Calculated properties

According to B3LYP-D4/C-PCM, the fourth transition state in the aqueous cleavage of the Si-Ge bond of SiH2(GeH3)-GeH3 (a cluster model of SiGe) by F⁻ with NH4⁺ (3 further explicit waters, etchant at 1 mol/L, its parts already together, associative path; at this point: H transfer) has a Si-Ge distance (bond to the leaving group) of 4.419 Å and a magnitude of the imaginary frequency of 1104 cm-1.
At the B3LYP-D4/C-PCM level, the third activated complex of the reaction in which HF splits the silicon–germanium bond of SiH2(GeH3)-GeH3 (a cluster mimicking SiGe) in aqueous solution (4 further explicit waters, etchant at 1 mol/L, associative path; at this point: H transfer) shows a Si-Ge distance (bond to the leaving group) of 3.566 Å and a magnitude of the imaginary frequency of 852 cm-1.
According to B3LYP-D4/C-PCM, the third intermediate in the aqueous cleavage of the Si-Ge bond of SiH-Ge at a corner of a ten-atom cage cut from silicon and capped with H, as on a (111) face, with Si elsewhere (a cluster model of SiGe) by F⁻ (3 further explicit waters, etchant at 1 mol/L, associative path; at this point: with the bond broken and a new group on the center) has a Si-Ge distance (bond to the leaving group) of 4.450 Å.
At the B3LYP-D4/C-PCM level, the first intermediate (INT1) of the SiH2(GeH3)-GeH3 + HF2⁻ reaction in water (Si–Ge bond cleavage, cluster model of SiGe) (6 further explicit waters, etchant at 1 mol/L, associative path; at this point: adduct) shows a Si-Ge distance (bond to the leaving group) of 2.495 Å, a Si-F distance (new bond) of 1.975 Å and an angle between the new bond and the bond to the leaving group of 177 degrees.
According to B3LYP-D4/C-PCM, the third activated complex of the reaction in which HF splits the silicon–germanium bond of SiF3-Ge(SiH3)3 (a cluster mimicking SiGe) in aqueous solution (3 further explicit waters, etchant at 1 mol/L, associative path; at this point: Si-O forms and H transfer) has a Si-Ge distance (bond to the leaving group) of 4.209 Å, a magnitude of the imaginary frequency of 774 cm-1, a Si-O distance (forming bond) of 2.039 Å and an angle between the forming bond and the bond to the leaving group of 89 degrees.
According to B3LYP-D4/C-PCM, the first transition state in the aqueous cleavage of the Si-Ge bond of Si(OH)3-GeH3 (a cluster model of SiGe) by HF with H3O⁺ (3 further explicit waters, etchant at 1 mol/L, its parts already together, associative path; at this point: Si-F forms and 2 H transfers) has a Si-Ge distance (bond to the leaving group) of 2.379 Å, a magnitude of the imaginary frequency of 172 cm-1, a Si-F distance (forming bond) of 2.189 Å and an angle between the forming bond and the bond to the leaving group of 80 degrees.
At the B3LYP-D4/C-PCM level, Int2 (Si(GeH3)(OH)F-GeH3 + HF, Si–Ge cleavage, SiGe cluster model, aq.) (3 further explicit waters, etchant at 1 mol/L, associative path; at this point: with the bond broken and a new group on the center) shows a Si-Ge distance (bond to the leaving group) of 4.352 Å.
At the B3LYP-D4/C-PCM level, the intermediate in the aqueous oxidation of the Si-Ge bond of SiH3-GeH3 (a cluster model of SiGe) by H2O2 with NH3 (3 further explicit waters, etchant at 1 mol/L, its parts already together, multistep oxidation; at this point: adduct) shows a Si-Ge distance (bond to the leaving group) of 2.418 Å, a Si-O distance (new bond) of 1.958 Å and an angle between the new bond and the bond to the leaving group of 84 degrees.
According to B3LYP-D4/C-PCM, the intermediate of water-mediated Si-Ge bond cleavage in Si(GeH3)(SiH3)(OH)-GeH3 (SiGe cluster model) in aqueous solution (3 further explicit waters, in pure water, direct path with no adduct; at this point: with the bond broken and a new group on the center) has a Si-Ge distance (bond to the leaving group) of 4.380 Å.
At the B3LYP-D4/C-PCM level, INT2 for Si–Ge bond cleavage in SiH(OH)2-GeH3 (SiGe cluster model) by aqueous NH2O⁻ (3 further explicit waters, etchant at 1 mol/L, associative path; at this point: with the bond broken and a new group on the center) shows a Si-Ge distance (bond to the leaving group) of 4.341 Å.
At the B3LYP-D4/C-PCM level, the intermediate in the aqueous cleavage of the Si-Ge bond of Si(GeH3)2(OH)-GeH3 (a cluster model of SiGe) by acid hydrolysis with H3O⁺ (3 further explicit waters, etchant at 1 mol/L, direct path with no adduct; at this point: with the bond broken and a new group on the center) shows a Si-Ge distance (bond to the leaving group) of 4.190 Å.
According to B3LYP-D4/C-PCM, the second intermediate in the aqueous oxidation of the Si-Ge bond of Si(OH)3-Ge(SiH3)3 (a cluster model of SiGe) by HO2⁻ (3 further explicit waters, etchant at 1 mol/L, multistep oxidation; at this point: with the bond broken and a new group on the center) has a Si-Ge distance (bond to the leaving group) of 4.627 Å.